First-principles data

[DFT-LDA] CoNiZrTiO₆ (#146) (remark: doubtful: it includes the strain energy of another functional's geometry): mixing enthalpy with respect to R3 CoNiTi₂O₆ and R3 CoNiZr₂O₆ = -0.819 meV atom⁻¹